Computed values

Ni4BiSb12 in Im-3 by r²SCAN => 450 nm reflectance 63 %, 550 nm reflectance 63 %, 633 nm reflectance 61 %, 650 nm reflectance 62 %
NbNiS2 in P21/c by r²SCAN+rVV10 => 450 nm reflectance 40 %, 550 nm reflectance 38 %, 633 nm reflectance 40 %, 650 nm reflectance 40 %
ZnCuLa in Pmma, orthorhombic by r²SCAN => 450 nm reflectance 49 %, 550 nm reflectance 63 %, 633 nm reflectance 71 %, 650 nm reflectance 73 %
Rh3AgIn4 in R-3m by r²SCAN => 450 nm reflectance 37 %, 550 nm reflectance 42 %, 633 nm reflectance 49 %, 650 nm reflectance 50 %
Zn4AuCu in C2/m, monoclinic by r²SCAN => 450 nm reflectance 70 %, 550 nm reflectance 76 %, 633 nm reflectance 77 %, 650 nm reflectance 77 %
Sc4CuIn3 in P4/mmm by r²SCAN => 450 nm reflectance 49 %, 550 nm reflectance 49 %, 633 nm reflectance 48 %, 650 nm reflectance 49 %
Al2Zn7Ag2 in C2/m, monoclinic by r²SCAN => 450 nm reflectance 77 %, 550 nm reflectance 75 %, 633 nm reflectance 75 %, 650 nm reflectance 75 %
TiNi4Ga3 in P4/mmm by r²SCAN => 450 nm reflectance 54 %, 550 nm reflectance 52 %, 633 nm reflectance 47 %, 650 nm reflectance 47 %
Al2NbHf3C2 in P3m1, trigonal by r²SCAN => 450 nm reflectance 44 %, 550 nm reflectance 45 %, 633 nm reflectance 47 %, 650 nm reflectance 47 %
Y6P2SeS3 in C2/m, monoclinic by r²SCAN => 450 nm reflectance 15 %, 550 nm reflectance 8 %, 633 nm reflectance 59 %, 650 nm reflectance 65 %
ordered BaMg0.25Zn0.75 in P4/mmm, tetragonal by r²SCAN => 450 nm reflectance 58 %, 550 nm reflectance 62 %, 633 nm reflectance 50 %, 650 nm reflectance 48 %
Ir2YSi in I4_1/amd, tetragonal by r²SCAN => 450 nm reflectance 54 %, 550 nm reflectance 51 %, 633 nm reflectance 54 %, 650 nm reflectance 55 %
Co2MgSc3 in P4/mmm, tetragonal by r²SCAN => 450 nm reflectance 50 %, 550 nm reflectance 49 %, 633 nm reflectance 47 %, 650 nm reflectance 48 %
GaTi2Si in Amm2, orthorhombic by r²SCAN => 450 nm reflectance 48 %, 550 nm reflectance 50 %, 633 nm reflectance 53 %, 650 nm reflectance 52 %
NiZrH in Cmcm, orthorhombic by r²SCAN => 450 nm reflectance 51 %, 550 nm reflectance 58 %, 633 nm reflectance 57 %, 650 nm reflectance 57 %
YCaS2 in P4/mmm, tetragonal by r²SCAN => 450 nm reflectance 3 %, 550 nm reflectance 17 %, 633 nm reflectance 55 %, 650 nm reflectance 60 %
AlCuSi in F-43m, cubic by r²SCAN => 450 nm reflectance 65 %, 550 nm reflectance 47 %, 633 nm reflectance 48 %, 650 nm reflectance 47 %
PdRh2La2 in Immm, orthorhombic by r²SCAN => 450 nm reflectance 54 %, 550 nm reflectance 55 %, 633 nm reflectance 55 %, 650 nm reflectance 54 %
Mg2GaSn3 in P4/mmm by r²SCAN => 450 nm reflectance 81 %, 550 nm reflectance 81 %, 633 nm reflectance 82 %, 650 nm reflectance 83 %
Mo4WNb in Cmmm, orthorhombic by r²SCAN => 450 nm reflectance 60 %, 550 nm reflectance 56 %, 633 nm reflectance 60 %, 650 nm reflectance 60 %
BaRh3In2 in P6/mmm by r²SCAN => 450 nm reflectance 44 %, 550 nm reflectance 59 %, 633 nm reflectance 55 %, 650 nm reflectance 55 %
Y6Mg23As in Fm-3m by r²SCAN => 450 nm reflectance 71 %, 550 nm reflectance 66 %, 633 nm reflectance 66 %, 650 nm reflectance 65 %
PdMg4Y in Pmma, orthorhombic by r²SCAN => 450 nm reflectance 63 %, 550 nm reflectance 69 %, 633 nm reflectance 68 %, 650 nm reflectance 68 %
Ga4Ru2NiLa in R-3m, rhombohedral by r²SCAN => 450 nm reflectance 51 %, 550 nm reflectance 51 %, 633 nm reflectance 50 %, 650 nm reflectance 51 %
Al3GaAg4Ca2 in P-4m2, tetragonal by r²SCAN => 450 nm reflectance 66 %, 550 nm reflectance 78 %, 633 nm reflectance 78 %, 650 nm reflectance 77 %
Rh8LaCa3 in R3m, rhombohedral by r²SCAN => 450 nm reflectance 54 %, 550 nm reflectance 65 %, 633 nm reflectance 73 %, 650 nm reflectance 73 %
TiWRh6 in P-6m2 by r²SCAN => 450 nm reflectance 69 %, 550 nm reflectance 66 %, 633 nm reflectance 62 %, 650 nm reflectance 61 %
In2Cs3I5Br2 in I4/mmm, tetragonal by r²SCAN+rVV10 => 450 nm reflectance 11 %, 550 nm reflectance 11 %, 633 nm reflectance 7 %, 650 nm reflectance 7 %
GaCuNiCo in F-43m, cubic by r²SCAN => 450 nm reflectance 49 %, 550 nm reflectance 61 %, 633 nm reflectance 66 %, 650 nm reflectance 67 %
AuPd3Y2Si4 in P-4m2, tetragonal by r²SCAN => 450 nm reflectance 43 %, 550 nm reflectance 49 %, 633 nm reflectance 49 %, 650 nm reflectance 50 %
ordered TiTa0.5Nb0.5 in P4/mmm, tetragonal by r²SCAN => 450 nm reflectance 49 %, 550 nm reflectance 43 %, 633 nm reflectance 52 %, 650 nm reflectance 54 %
Os2Pr in P6_3/mmc, hexagonal by r²SCAN => 450 nm reflectance 58 %, 550 nm reflectance 61 %, 633 nm reflectance 65 %, 650 nm reflectance 64 %